ordered GaAs0.8Sb0.2 in Cm
functional: PBEsol
lattice constant a: 13.53 Å
lattice constant b: 4.091 Å
lattice constant c: 9.997 Å
density: 5.313 g/cm³
mean distance to the nearest neighbour: 2.478 Å
β of the conventional cell: 119.6 °